First-principles data

Crystal, Symmetry, Method, net spin moment [μB/atom]
YZr₃N₄, Pm3̄m, LDA, 0.00